Calculated properties

Task: estimate the r²SCAN result for LaScMgZn (P4mm).
Answer: V/N 24.7 Å3/atom

Task: estimate the r²SCAN result for Mo<sub>2</sub>MnFe<sub>3</sub> (P6<sub>3</sub>/mmc).
Answer: electronic density of states at the Fermi level N(E<sub>F</sub>) 0.81 per eV per atom